N12 gives HfCo2Al5 (space group I4/mmm) a formation enthalpy of -0.54 eV/atom.
HSE06 predicts that Bi2S2Se (space group Pnnm) (remark: doubtful: it includes the strain energy of another functional's geometry) has a formation enthalpy of -0.30 eV/atom.
vdW-DF-cx predicts that Rb2LaInO4 (space group P2/m) has a formation enthalpy of -2.26 eV/atom.
LDA predicts that ScGeNO2 (space group Imma) (remark: doubtful: it includes the strain energy of another functional's geometry) has a formation enthalpy of -2.03 eV/atom.
AM05 predicts that InTaNi2 (space group P4/mmm) has a formation enthalpy of -0.20 eV/atom.
r2SCAN predicts that CoCu3Al2 (space group P4mm) (remark: doubtful: it includes the strain energy of another functional's geometry) has a formation enthalpy of -0.19 eV/atom.
WC predicts that SnSiO3 (space group Cmcm) (remark: doubtful: it includes the strain energy of another functional's geometry) has a formation enthalpy of -1.94 eV/atom.
PBEsol gives Zr2Sn (space group Pnma) a formation enthalpy of -0.56 eV/atom.
MS-B86bl predicts that Si4Se5O (space group C2/m) (remark: doubtful: it includes the strain energy of another functional's geometry) has a formation enthalpy of -0.05 eV/atom.
rev-vdW-DF2 predicts that CuAsO4 (space group C2/m) has a formation enthalpy of -0.93 eV/atom.
RPA@r2SCAN gives HgPd2Ag (space group Fm-3m) a formation enthalpy of -0.21 eV/atom.
LAK predicts that Pt2Ru2GeSi3 (space group Pm) (remark: doubtful: it includes the strain energy of another functional's geometry) has a formation enthalpy of -0.56 eV/atom.